PBE0-D3(BJ) gives the gas-phase reaction RuO4 → RuO3 + O a reactant Ru-O distance to the leaving group of 1.666 Å, a total Wiberg-Mayer bond order to the dissociating ligand of 1.36, a relaxed force constant of the dissociating bond of 832 N/m, an atoms-in-molecules (AIM) charge on the leaving ligand in the reactant of -0.62 e and an electronic bond dissociation energy without fragment relaxation of 433 kJ mol⁻¹.
PBE0-D3(BJ) gives the gas-phase reaction Ru(OAc)2 → Ru(OAc) + OAc a reactant Ru-O distance to the leaving group of 2.070 Å, a total Wiberg-Mayer bond order to the dissociating ligand of 0.83, an atoms-in-molecules (AIM) charge on the leaving ligand in the reactant of -0.59 e and an electronic bond dissociation energy without fragment relaxation of 473 kJ mol⁻¹.